Simulation summary

Compound & System & Theory & Remark & Result \\
\hline
RhAl(110) (CsCl structure) capped with a thin layer of melt-quenched Ru & layer coverage 32 nm⁻², mean over 2 configurations, surface supercell area 100 Å² & r2SCAN + Boltzmann transport & this method missed its lab check on pure metals; a learned potential made the layer; so thin a layer can crystallize, which makes the result depend on the cell; a wider cell would probably scatter more & non-specularity 1 − p of electron scattering (0 if specular) 0.303; dρ/d(1/t) per surface in the thick-film limit, averaged over transport directions 8.57 μΩ cm nm; thickness-normalized surface resistivity contribution, Δρ·t per surface, thick film, [001] current direction 7.11 μΩ cm nm; thickness-normalized surface resistivity contribution, Δρ·t per surface, thick film, [1-10] current direction 10.18 μΩ cm nm \\
initially bare Cu(110), after adsorbing 16.7 O per nm² & removal of one surface atom as CuO(g), 0.72 nm² cell & r2SCAN+rVV10 & not checked against measurements; a rebuilt layer, which a real surface needn't reach; an upper bound; r2SCAN+rVV10's magnetism here may be an artefact & removal energy at the easiest site found, with any ligands taken from the surface 5.69 eV \\
gaseous Se(NiPr2)2 & - & PBE0-D3(BJ) & - & r$_{min}$(Se–N), centre to ligand 1.808 Å; longest center-to-ligand Se-N distance 1.834 Å; intrinsic atomic orbital partial charge on the central selenium 0.43 e; central-atom Se charge from Bader charge analysis 0.76 e \\
[Ni(CN)(H$_2$O)$_5$]+ in water & octahedral, triplet, ligand bound by 1 C; ligand, in any protonation state: cyanide & B3LYP-D4/C-PCM with no outer waters & - & d(O–H) of the most positively charged hydrogen 0.971 Å; ZPE correction 342.7 kJ/mol; coordination number of nickel 6 \\
ion-pair production in the gas phase (e + MoClBr$_3$ → MoBr$_3$⁺ + Cl⁻ + e) & - & r2SCAN-D4//ωB97X-D3(BJ) & not checked against measurements & thermodynamic threshold (T = 0 K) 8.56 eV \\
Σ57 (774)[1-10] symmetric tilt grain boundary in bcc Ta & - & PBEsol + Landauer transport & the same calculation in r2SCAN missed its lab check & Sharvin-corrected specific resistance 0.618 fΩ m²; R̄ 52.1 %; Landauer conductance per unit area 0.8431 ×10¹⁵ S/m² \\
gaseous Ti(OiPr) & name: isopropoxotitanium & ωB97M-V without VV10//ωB97X-D3(BJ) & not checked against measurements; a ground state's spin is unsure & orientationally averaged static electronic polarizability 20.9 Å^3 \\
a-InGaZnO (In:Ga:Zn = 1:3:2) & O atom (bonded to 1 Ga and 3 Zn; 2.77 Å from the defect) at an O vacancy holding two H (charge 0; as two H on metals; the missing O was bonded to 1 In, 1 Ga and 2 Zn; nearest metals Zn at 1.7 Å, Ga at 1.9 Å, Zn at 2.3 Å, In at 2.4 Å and Zn at 3.5 Å) & LAK on r2SCAN geometries & such values missed their lab check; a learned potential made the glass & ¹⁷O NMR quadrupolar coupling parameter C_Q 2.67 MHz \\